Simulation summary

Formula; Symmetry; Case; Theory; Remark; E_f [eV]
Au3 Ga4 Mg1 Sr2; P-4m2, No. 115; neutral gold vacancy (5-fold site), 30-atom cell, μ_i = μ_i(pure element); r2SCAN-L; doubtful: it includes the strain energy of another functional's geometry; 1.2
Cu2 Ru3 Ta1 Ti4; Cm, No. 8; neutral copper vacancy (14-fold site), 30-atom cell, μ_i = μ_i(pure element); PBEsol; -; 0.9
Ge4 O12 Ti1 Zr1; C2, No. 5; neutral oxygen vacancy (site 2 of 6), 36-atom cell, μ_i = μ_i(pure element); r²SCAN; -; 4.5
Ge2 Hf1 Ti2; P4/mbm, No. 127; neutral carbon interstitial, 30-atom cell, μ_i = μ_i(pure element); r2SCAN+SOC; -; 0.0
Cd1 S6 Te2 Zn7; P3m1, No. 156; neutral sulfur vacancy (site 3 of 6), 48-atom cell, μ_i = μ_i(pure element); HSE06; -; 3.8
La4 Mg3; P2/m, No. 10; neutral lanthanum vacancy (15-fold site), Mg-rich environment, 28 atoms per supercell; HSE06; doubtful: it includes the strain energy of another functional's geometry; 1.4
C5 Nb1 Si3 W1; P3m1, No. 156; neutral niobium vacancy, 40-atom cell, μ_i = μ_i(pure element); PBEsol; -; 3.8
C1 Sb2 Ti6; P-62m, No. 189; neutral antimony self-interstitial, 27-atom cell, μ_i = μ_i(pure element); r²SCAN; -; 1.1